Computed values

Ba5Bi2Te2 in R-3m, #166 by r2SCAN+rVV10 -> E_form -1.5 eV per atom